- H-covered Si(100)-p(2×1) with all dimers doubly occupied (one H per dimer Si), C atom (in C5H13O2Si; bonded to 2 H and 2 C) of the adsorbed product of the step Si-H* + Si(nPr)(OMe)3 → Si-Si(nPr)(OMe)2* + MeOH, adsorbed at a surface density of 0.85 × 10¹⁴ per cm²: r²SCAN on r²SCAN+rVV10 geometries (remark: the product may have lower forms) atoms-in-molecules (AIM) charge on C in the ground state 0.05 e, Bader charge of C with the core hole (hole charge included) -1.08 e, change in adsorbate Bader electron population from the ground state to the core-hole state (overestimates electron transfer) 0.31
- clean W(110), C atom (bonded to H and 2 C, and to W of the surface) of intact adsorbed Ru(EtCp)2, adsorbed at a surface density of 0.88 × 10¹⁴ per cm²: r²SCAN on r²SCAN+rVV10 geometries (remark: partly dissociated, with a bond stretched by over 18%) atoms-in-molecules (AIM) charge on C in the ground state -0.23 e, Bader charge of C with the core hole (hole charge included) -1.29 e, change in adsorbate Bader electron population from the ground state to the core-hole state (overestimates electron transfer) 0.80
- α-cristobalite SiO2(101) with 4.9 Q³ silanols/nm², C atom (in a molecule with no bond to the surface; bonded to 2 H, N and C) of intact adsorbed BuNH2, adsorbed at a surface density of 0.61 × 10¹⁴ per cm²: r²SCAN on r²SCAN+rVV10 geometries atoms-in-molecules (AIM) charge on C in the ground state 0.34 e, Bader charge of C with the core hole (hole charge included) -0.75 e, change in adsorbate Bader electron population from the ground state to the core-hole state (overestimates electron transfer) 0.08
- clean Ru(0001), C atom (in C14H17Ru; bonded to H, 2 C and Ru; one of 5 alike) of the adsorbed product of the step Ru(EtCp)2 → C14H17Ru* + H* (Ru(EtCp)2 dissociates at a C-H bond of an ethyl's CH3), adsorbed at a surface density of 0.99 × 10¹⁴ per cm²: r²SCAN on r²SCAN+rVV10 geometries (remark: the product may have lower forms; the hole is probably overscreened in this small cell; a charge-transfer final state, so the main line may lie higher) Bader charge of C with the core hole (hole charge included) -1.23 e, change in adsorbate Bader electron population from the ground state to the core-hole state (overestimates electron transfer) 0.75